## KNaPaBr6 in P-31c, No. 163
r2SCAN+rVV10 results
magnitude of the Pa spin magnetic moment with spin-orbit coupling: 0.90 Bohr magnetons
total ms (with SOC): 0.94 μB per formula unit

## Rb3Co2F9 in C2
HSE06 results
largest magnitude of the magnetisation integrated over one Co-centred atomic sphere: 3.11 Bohr magnetons
largest magnitude of the magnetisation integrated over one F-centred atomic sphere: 0.17 Bohr magnetons